Simulation summary

| formula | symmetry | case | theory | result |
|---|---|---|---|---|
| Al2Ru4TaTi | P4/mmm | - | DFT (PBE) | lattice constant a 4.340 Å; lattice constant c 6.132 Å; density 9.876 g/cm³; mean distance to the nearest neighbour 2.653 Å; mean distance from Ta to its 8 nearest neighbours 2.665 Å |
| CdI2-type tin diselenide | - | Sb replacing Sn, 1/9 substitution | PBE+D3(BJ) | lattice constant a 3.838 Å; lattice constant c 6.023 Å; mean distance from the doped site to its 6 nearest neighbours 2.768 Å; change in volume per atom 0.326 % |
| ordered In0.5Sc0.5N | Cm | - | r2SCAN meta-GGA | lattice constant a 12.53 Å; lattice constant b 3.551 Å; lattice constant c 8.254 Å |
| TaVC2 | R-3m | - | DFT (PBE) | lattice constant a 3.076 Å; lattice constant c 14.87 Å; density 10.46 g/cm³; mean distance to the nearest neighbour 2.149 Å; shortest distance between two atoms 2.131 Å |
| mitrofanovite Pt3Te4 | - | Br replacing Te (site 2 of 2), 1/16 substitution | PBE+D3(BJ) | lattice constant a 3.992 Å; lattice constant c 34.97 Å; mean distance from the doped site to its 3 nearest neighbours 2.735 Å; change in volume per atom -0.083 % |
| AuInLa | P-62m | Cu replacing Au (next to 6 In and 3 La), 1/9 substitution | DFT (PBEsol) | lattice constant a 7.711 Å; lattice constant c 4.246 Å; mean distance from the doped site to its 9 nearest neighbours 2.917 Å; change in volume per atom -0.751 % |
| CdMn3Se4 | P3m1 | Bi replacing Se (site 4 of 4), +2.4% equibiaxial strain parallel to (0001), Bi doping level 25% | DFT (PBE) | lattice constant a 4.356 Å; lattice constant c 14.09 Å; mean distance from the doped site to its 4 nearest neighbours 2.812 Å; change in volume per atom 5.197 % |
| A15 niobium-germanium | - | Sb replacing Ge, 25% Sb-doped | DFT (PBEsol) | lattice constant a 5.139 Å; mean distance from the doped site to its 12 nearest neighbours 2.926 Å; change in volume per atom 2.128 % |
| rock-salt TiC | Fm-3m | Zr substituting for Ti, 1 in 16 | DFT (PBE) | lattice constant a 4.363 Å; mean distance from the doped site to its 6 nearest neighbours 2.239 Å; change in volume per atom 1.897 % |
| Hf2N3Ti | I4/mmm | Sn replacing Hf, 1/10 substitution | DFT (PBE) | lattice constant a 3.164 Å; lattice constant c 13.46 Å; mean distance from the doped site to its 6 nearest neighbours 2.237 Å; change in volume per atom 1.025 % |
| CO4Si | C222_1 | Al replacing C, 1/4 substitution | DFT (PBEsol) | lattice constant a 6.579 Å; lattice constant b 6.522 Å; lattice constant c 6.416 Å; mean distance from the doped site to its 4 nearest neighbours 1.733 Å; change in volume per atom 12.48 % |
| PbSe2Sn | R-3m | - | DFT (PBE) | lattice constant a 4.343 Å; lattice constant c 21.27 Å |